Simulation summary

Q: What does transition-state theory on ωB97M-V//r2SCAN+rVV10 give for H2 adsorbed on amorphous HfO2 substrate with 6.7 OH sites per square nanometer bearing the surface-bound WCl4 and Cl fragments of a dissociated WCl5 molecule (1.19 nm² cell, gas at 10 Pa) (remark: not checked against measurements; one patch of a glass that a learned potential made)?
A: The log10 of the equilibrium site occupancy (fraction of sites) by the intact molecule at 250 °C, neglecting reactions is -8.1.

Task: estimate the transition-state theory on optB88-vdW//r2SCAN+rVV10 result for Mo(CO)6 adsorbed on a full inhibitor layer of benzaldehyde (bound by benzaldehyde → benzaldehyde*; 2.2 per nm²) on bare TiN(100) slab (1.78 nm² cell, gas at 10 Pa) (remark: not checked against measurements; its electronic state is in doubt; with estimated vibrations).
Answer: log10 of the equilibrium site occupancy (fraction of sites) by the intact molecule at 250 °C, neglecting reactions -6.4